Calculated properties

tetragonal Li₆Mg₂Si₃Te₁₂Zn (space group I4̄)
functional: r²SCAN
rigidity modulus: 12 GPa
tensile modulus: 32 GPa

monoclinic As₂Pd₅Se₈ (space group C2/c)
functional: r2SCAN+rVV10
rigidity modulus: 25 GPa
tensile modulus: 64 GPa

monoclinic SbSn₄ (space group C2/m)
functional: r²SCAN
rigidity modulus: 22 GPa
tensile modulus: 58 GPa

SmBiAl2Mo2O12 (space group P21)
functional: r²SCAN
rigidity modulus: 96 GPa
tensile modulus: 241 GPa

Ti4VC5 (space group I4/m)
functional: GGA-PBEsol
rigidity modulus: 201 GPa
tensile modulus: 486 GPa

trigonal C₄Mo₂Ti₂V (space group P3̄m1)
functional: GGA-PBEsol
rigidity modulus: 159 GPa
tensile modulus: 403 GPa

triclinic Al₆Ni₇O₁₈Sr (space group P1̄)
functional: r2SCAN+U
rigidity modulus: 108 GPa
tensile modulus: 271 GPa

KAsP2O7 (space group P-1)
functional: r²SCAN
rigidity modulus: 13 GPa
tensile modulus: 30 GPa